First-principles data

r2SCAN+rVV10 run on NbBr4 (space group C2/m), (20-1) surface, ending in 3 Br over Br finished: perpendicular relaxation of the outermost bromine atoms away from the slab's central plane = 0.02 Å
r2SCAN run on tetragonal BaLa2PtO5 (space group P4/mbm), (110) face, top layer half a plane of Ba2O2, then La finished: perpendicular relaxation of the outermost oxygen atoms away from the slab's central plane = -0.03 Å
r2SCAN run on cubic Co3SnB (space group Pm-3m), (111) face, top layer half a plane of B, then Co3Sn finished: perpendicular relaxation of the outermost boron atoms away from the slab's central plane = 0.04 Å
r2SCAN run on orthorhombic YCoGe (space group Pnma), (101) face, top layer YGe, then Y finished: perpendicular relaxation of the outermost germanium atoms away from the slab's central plane = -0.08 Å, perpendicular relaxation of the outermost yttrium atoms away from the slab's central plane = -0.06 Å
r2SCAN run on tetragonal Y3ZnAl2 (space group P4/mmm), (103) face, top layer Y3ZnAl2, then Y3ZnAl2 finished: perpendicular relaxation of the outermost aluminum atoms away from the slab's central plane = -0.16 Å, perpendicular relaxation of the outermost zinc atoms away from the slab's central plane = -0.08 Å
r2SCAN run on monoclinic Ca2ScTaN4 (space group P2/m), (31-1) face, top layer Ca2ScTaN4, then Ca2ScTaN4 finished: perpendicular relaxation of the outermost scandium atoms away from the slab's central plane = -0.14 Å, perpendicular relaxation of the outermost tantalum atoms away from the slab's central plane = -0.35 Å, perpendicular relaxation of the outermost calcium atoms away from the slab's central plane = 0.24 Å
r2SCAN run on monoclinic TbMoO4F (space group P21/c), (010) face, top layer O, then O finished: perpendicular relaxation of the outermost oxygen atoms away from the slab's central plane = -0.09 Å
r2SCAN run on Ti6Mn5Si (space group Pmmn), (011) surface, ending in Si over 2 Ti finished: perpendicular relaxation of the outermost silicon atoms away from the slab's central plane = -0.18 Å
r2SCAN run on Cs3NaPb4 (space group Cmcm), (110) surface, ending in 2 Cs over Pb finished: perpendicular relaxation of the outermost cesium atoms away from the slab's central plane = -0.07 Å
r2SCAN run on monoclinic Cu2HfTe3 (space group C2/m), (20-1) face, top layer Te, then Te and Hf finished: perpendicular relaxation of the outermost tellurium atoms away from the slab's central plane = 0.02 Å
r2SCAN+rVV10 run on orthorhombic LaYbSe3 (space group Cmcm), (011) face, top layer Se, then Se, Se and La2Yb2 finished: perpendicular relaxation of the outermost selenium atoms away from the slab's central plane = -0.24 Å
r2SCAN run on orthorhombic silver aluminum oxide (space group Pna21), (010) face, top layer O, then AgAl finished: perpendicular relaxation of the outermost oxygen atoms away from the slab's central plane = -0.01 Å